DFT-r2SCAN predicts that amorphous InGaZnO4 (quenching rate = 270 K/ps) with one O atom replaced by N (on a fourfold-coordinated O site with Ga (1.83, 1.99 Å) and In (2.21, 2.45 Å) neighbors in the defect-free host) (remark: a learned potential made the glass; not checked against measurements, and a related check on crystals missed; a single hole may be bound too weakly; one site in one model; may include the glass's own relaxation) has an effective correlation energy U of 0.02 eV. rev-vdW-DF2//r²SCAN+rVV10 predicts that the etch step (*O)SiF3 + H(g) → *O• + SiHF3(g) (H• breaking the last Si-O back bond, from the Si side; once the site has reacted with 2 HF) on SiO2(101) (α-cristobalite) with 4.9 F nm⁻² (surface area of 1.63 nm² per cell) (remark: r2SCAN+rVV10 missed its lab check on barriers; semilocal DFT tends to lower or remove radicals' barriers) has an activation barrier (from the adsorbed state) of 1.62 eV, a transition-state energy (relative to the separated reactants) of 1.58 eV, a reverse barrier (from the adsorbed products) of 0.27 eV and an overall barrier (largest rise from any state to a later one, desorption included) of 1.69 eV.